Simulation summary

| Formula | Symmetry | Theory | Result |
|---|---|---|---|
| MnCu<sub>2</sub>Zn<sub>6</sub> | C2/m | r2SCAN | bulk modulus 108 GPa |
| MgZr2Cu3 | P-3m1 | r2SCAN | distance between the nearest magnesium and copper atoms 2.73 Å; distance between the nearest zirconium and copper atoms 2.74 Å |
| Ni3Zn5 | I4/mmm | r2SCAN | 3d-projected local density of states at the Fermi level per eV per nickel atom 0.50; 3d-projected local density of states at the Fermi level per eV per zinc atom 0.008 |
| Ni<sub>6</sub>Zn<sub>2</sub>Al | P-62m | r2SCAN | ε″ (interband, 3 eV) 7.3; ε″ (interband, 5 eV) 9.5 |
| Sc2AgAl2 | C2/m | r2SCAN | electric field gradient (EFG) V<sub>zz</sub> at silver nuclei 10.9 ×10²¹ V/m²; asymmetry parameter of the electric field gradient at Ag 0.09 |
| NpRh<sub>2</sub>Ge<sub>2</sub> | I4/mmm | r2SCAN | C<sub>abs</sub>/V of a small sphere in water (400–700 nm) 16 μm²/μm³; C<sub>abs</sub>/V of a small sphere in water (700–1350 nm) 6.4 μm²/μm³ |
| Sr3Mg3In8 | Immm | r2SCAN | Drude plasma frequency 3.56 eV; √⟨v_F²⟩ 6.38 ×10⁵ m/s; ρ<sub>0</sub> × λ 26.4 ×10⁻¹⁶ Ω m²; lowest plasma frequency ω<sub>p</sub> 2.84 eV; largest principal plasma frequency 4.12 eV; resistivity–mean free path product along the best axis 22.1 ×10⁻¹⁶ Ω m² |
| MgNiMoO(PO<sub>4</sub>)<sub>2</sub> | Pnma | r2SCAN+U | b-axis hole effective mass 1.2 mₑ; m<sub>h</sub>* along c 4.6 mₑ |